Simulation summary

| Compound | Symmetry | Theory | Result |
|---|---|---|---|
| ScHfCuZn | P4mm, No. 99 | PBEsol | density of electronic states g(E) within roughly 0.2 eV on either side of the Fermi level 1.103 states/eV per atom; G_H 37.48 GPa; polycrystalline Young's modulus (Hill) 100.7 GPa; elastic tensor component C11 132.6 GPa; elastic tensor component C12 87.79 GPa; elastic tensor component C13 97.10 GPa |
| SrCo₂Ge₂ | I4/mmm, No. 139 | PBEsol+SOC | density of electronic states g(E) within roughly 0.2 eV on either side of the Fermi level 0.498 states/eV per atom |
| Ti3TaGa2N2 | P3m1 | HSE06 | density of electronic states g(E) within roughly 0.2 eV on either side of the Fermi level 0.344 states/eV per atom; G_H 118.4 GPa; polycrystalline Young's modulus (Hill) 294.1 GPa; elastic tensor component C11 334.8 GPa; elastic tensor component C12 113.9 GPa; elastic tensor component C13 120.2 GPa |
| CaAuInGa | C2/m, No. 12 | MS-B86bl | density of electronic states g(E) within roughly 0.2 eV on either side of the Fermi level 0.300 states/eV per atom |